Calculated properties

According to r2SCAN, harmonic, InCa2N [Cmcm, #63] (element: In) has a one-dimensional root-mean-square displacement of indium at 298 K from r2SCAN of 0.146 Å.
According to r2SCAN, harmonic, InZn2SbO6 [R3, #146] has a one-dimensional root-mean-square displacement of indium at 298 K from r2SCAN of 0.0644 Å.